Simulation summary

InGaZnO4 (P2/m), vacancy of Ga, Ga and Zn ordered in rows, charge -2, spin 1/2, about Cs symmetry / DD-PBE0 on HSE06 geometries (remark: this charge is never the stable one; a lower, rearranged state exists; the state is in doubt) / N↑ − N↓ summed over all Ga atoms -0.01 electrons / N↑ − N↓ summed over all In atoms 0.00 electrons / N↑ − N↓ summed over all O atoms 0.99 electrons / N↑ − N↓ summed over all Zn atoms 0.01 electrons